Ta4Ir5Sb5 (I-4) / HSE06+SOC / undoped Seebeck coefficient with scattering by density of states (900 K): -673 μV/K
Ge3As2P (C2/m) / r2SCAN+SOC (remark: The undoped crystal's own electrons and holes change the coefficient by 10 μV/K or more up to 10¹⁸ per cm³ at 600 K and up to 10¹⁹ at 900 K, and the second set's often at heavier doping and lower temperature too. Those values hang on the gap, and on giving electrons and holes the same relaxation time. r2SCAN usually makes a gap too narrow. HSE06 gives these bands a gap of 0.98 eV) / undoped Seebeck coefficient with scattering by density of states (600 K): 196 μV/K / undoped Seebeck coefficient with scattering by density of states (900 K): 200 μV/K
SrCuSeF (P4/nmm) / r2SCAN+SOC / undoped Seebeck coefficient with scattering by density of states (900 K): -944 μV/K
tetragonal Bi$_{2}$OS$_{2}$ (P4/nmm) / r2SCAN+SOC (remark: The undoped crystal's own electrons and holes change the coefficient by 10 μV/K or more up to 10¹⁸ per cm³ at 600 K and up to 10¹⁹ at 900 K, and the second set's often at heavier doping and lower temperature too. Those values, of which some even have their sign reversed, hang on the gap, and on giving electrons and holes the same relaxation time. r2SCAN usually makes a gap too narrow. HSE06 gives these bands a gap of 0.64 eV) / undoped Seebeck coefficient with scattering by density of states (300 K): -199 μV/K / undoped Seebeck coefficient with scattering by density of states (600 K): -102 μV/K / undoped Seebeck coefficient with scattering by density of states (900 K): -79 μV/K
monoclinic Au$_{2}$SbS$_{2}$ (C2/m) / HSE06+SOC / undoped Seebeck coefficient with scattering by density of states (600 K): -929 μV/K / undoped Seebeck coefficient with scattering by density of states (900 K): -699 μV/K
GeAs2 (Pbam) / HSE06+SOC / undoped Seebeck coefficient with scattering by density of states (600 K): -913 μV/K / undoped Seebeck coefficient with scattering by density of states (900 K): -558 μV/K
monoclinic AuYSrSe$_{3}$ (P2$_{1}$/m) / HSE06+SOC / undoped Seebeck coefficient with scattering by density of states (600 K): -546 μV/K / undoped Seebeck coefficient with scattering by density of states (900 K): -402 μV/K
Nd2Pt2O7 (Fd-3m) / r2SCAN+SOC (remark: The undoped crystal's own electrons and holes change the coefficient by 10 μV/K or more up to 10¹⁸ per cm³ at 900 K, and the second set's often at heavier doping and lower temperature too. Those values hang on the gap, and on giving electrons and holes the same relaxation time. r2SCAN usually makes a gap too narrow. In the DFT code and without spin-orbit coupling, HSE06 gives these bands a gap of 2.67 eV; The holes are so heavy that they may hop rather than move in bands, which the calculation assumes) / undoped Seebeck coefficient with scattering by density of states (900 K): -720 μV/K
NaCl-type ScSb / r2SCAN+SOC (remark: The undoped crystal's own electrons and holes change the coefficient by 10 μV/K or more up to 10²¹ per cm³ at 300 K, up to 10²¹ at 600 K and up to 10²¹ at 900 K, and the second set's often at heavier doping and lower temperature too. Those values, of which some even have their sign reversed, hang on the overlap, and on giving electrons and holes the same relaxation time. r2SCAN can close a real gap. HSE06 gives these bands no gap) / undoped Seebeck coefficient with scattering by density of states (300 K): 0 μV/K / undoped Seebeck coefficient with scattering by density of states (600 K): 0 μV/K / undoped Seebeck coefficient with scattering by density of states (900 K): 1 μV/K
2H delafossite GaCuO$_{2}$ / r2SCAN+SOC (remark: The undoped crystal's own electrons and holes change the coefficient by 10 μV/K or more up to 10¹⁸ per cm³ at 900 K, and the second set's often at heavier doping and lower temperature too. Those values hang on the gap, and on giving electrons and holes the same relaxation time. r2SCAN usually makes a gap too narrow. HSE06 gives these bands a gap of 2.44 eV) / undoped Seebeck coefficient with scattering by density of states (900 K): -679 μV/K
tetragonal GaCuSr$_{2}$O$_{3}$S (P4/nmm) / r2SCAN+SOC (remark: The undoped crystal's own electrons and holes change the coefficient by 10 μV/K or more up to 10¹⁸ per cm³ at 900 K, and the second set's often at heavier doping and lower temperature too. Those values hang on the gap, and on giving electrons and holes the same relaxation time. r2SCAN usually makes a gap too narrow. HSE06 gives these bands a gap of 2.05 eV) / undoped Seebeck coefficient with scattering by density of states (600 K): -979 μV/K / undoped Seebeck coefficient with scattering by density of states (900 K): -661 μV/K
tetragonal Cu$_{3}$AsS$_{4}$ / HSE06+SOC / undoped Seebeck coefficient with scattering by density of states (600 K): -416 μV/K / undoped Seebeck coefficient with scattering by density of states (900 K): -251 μV/K
monoclinic Bi$_{5}$LaO$_{9}$ (Cm) / r2SCAN+SOC (remark: The undoped crystal's own electrons and holes change the coefficient by 10 μV/K or more up to 10¹⁸ per cm³ at 900 K, and the second set's often at heavier doping and lower temperature too. Those values hang on the gap, and on giving electrons and holes the same relaxation time. r2SCAN usually makes a gap too narrow. HSE06 gives these bands a gap of 2.06 eV) / undoped Seebeck coefficient with scattering by density of states (900 K): -750 μV/K
rhombohedral AlGeSe (R$\bar{3}$m) / r2SCAN+SOC (remark: The undoped crystal's own electrons and holes change the coefficient by 10 μV/K or more up to 10¹⁸ per cm³ at 900 K, and the second set's often at heavier doping and lower temperature too. Those values hang on the gap, and on giving electrons and holes the same relaxation time. r2SCAN usually makes a gap too narrow. HSE06 gives these bands a gap of 1.27 eV) / undoped Seebeck coefficient with scattering by density of states (600 K): 650 μV/K / undoped Seebeck coefficient with scattering by density of states (900 K): 418 μV/K
CuPt-ordered InAs$_{0.5}$P$_{0.5}$ / HSE06+SOC / undoped Seebeck coefficient with scattering by density of states (600 K): -616 μV/K / undoped Seebeck coefficient with scattering by density of states (900 K): -401 μV/K
beta-PrZnPO (R-3m) / r2SCAN+SOC / undoped Seebeck coefficient with scattering by density of states (900 K): 499 μV/K
triclinic PtSi$_{3}$P$_{2}$ (P1) / HSE06+SOC / undoped Seebeck coefficient with scattering by density of states (600 K): -580 μV/K / undoped Seebeck coefficient with scattering by density of states (900 K): -444 μV/K
Nb2Ir2InSb (I-42d) / r2SCAN+SOC (remark: The undoped crystal's own electrons and holes change the coefficient by 10 μV/K or more up to 10¹⁸ per cm³ at 600 K and up to 10¹⁹ at 900 K, and the second set's often at heavier doping and lower temperature too. Those values, of which some even have their sign reversed, hang on the gap, and on giving electrons and holes the same relaxation time. HSE06 gives these bands a gap of 1.00 eV) / undoped Seebeck coefficient with scattering by density of states (300 K): -340 μV/K / undoped Seebeck coefficient with scattering by density of states (600 K): -129 μV/K / undoped Seebeck coefficient with scattering by density of states (900 K): -132 μV/K
hexagonal Al$_{3}$Ir (P6$_{3}$/mmc) / HSE06+SOC / undoped Seebeck coefficient with scattering by density of states (300 K): 3 μV/K / undoped Seebeck coefficient with scattering by density of states (600 K): 9 μV/K / undoped Seebeck coefficient with scattering by density of states (900 K): 23 μV/K
half-Heusler BiPdHo / HSE06 / undoped Seebeck coefficient with scattering by density of states (300 K): -247 μV/K / undoped Seebeck coefficient with scattering by density of states (600 K): -98 μV/K / undoped Seebeck coefficient with scattering by density of states (900 K): -3 μV/K
Sr4SbAsO (I4mm) / r2SCAN+SOC / undoped Seebeck coefficient with scattering by density of states (900 K): -673 μV/K
trigonal PtNa$_{2}$C$_{2}$ (P$\bar{3}$m1) / r2SCAN+SOC (remark: The undoped crystal's own electrons and holes change the coefficient by 10 μV/K or more up to 10¹⁹ per cm³ at 300 K, up to 10²⁰ at 600 K and up to 10²⁰ at 900 K, and the second set's often at heavier doping and lower temperature too. Those values, of which some even have their sign reversed, hang on the gap, and on giving electrons and holes the same relaxation time. r2SCAN usually makes a gap too narrow. HSE06 gives these bands a gap of 0.62 eV) / undoped Seebeck coefficient with scattering by density of states (300 K): -303 μV/K / undoped Seebeck coefficient with scattering by density of states (600 K): -179 μV/K / undoped Seebeck coefficient with scattering by density of states (900 K): -137 μV/K
rhombohedral InS (R$\bar{3}$m) / HSE06+SOC / undoped Seebeck coefficient with scattering by density of states (900 K): -861 μV/K
Nb3TeI7 (P3m1) / HSE06+SOC / undoped Seebeck coefficient with scattering by density of states (600 K): -298 μV/K / undoped Seebeck coefficient with scattering by density of states (900 K): -301 μV/K